DFT results

| compound | case | theory | remark | log10 of the site-normalised net rate (s⁻¹) at 150 °C, parallel reactions not considered | log10 of the site-normalised net rate (s⁻¹) at 250 °C, parallel reactions not considered | log10 of the site-normalised net rate (s⁻¹) at 350 °C, parallel reactions not considered |
|---|---|---|---|---|---|---|
| amorphous HfO2 surface bearing 6.7 OH groups per nm² | reaction Hf(NEtMe)4 → HfC12H32N4(H)* (in which the surface's O-H bond parts, with what it took from the surface in brackets; Hf(NEtMe)4 = tetrakis(ethylmethylamido)hafnium) at a full inhibitor layer of bis(dimethylamino)dimethylsilane (bound by SiMe2(NMe2)2 + H* → SiC4H12N* + C2H7N; 1.7 per nm²), 1.19 nm² cell, gas at 10 Pa | transition-state theory on HSE06-D3(BJ)//r2SCAN+rVV10 | not checked against measurements; a product has no bond to the surface, and might desorb; one patch of a glass that a learned potential made; the product can fall back, so it assumes a further step that takes 1 s; with estimated vibrations | -10.9 | -12.3 | -13.3 |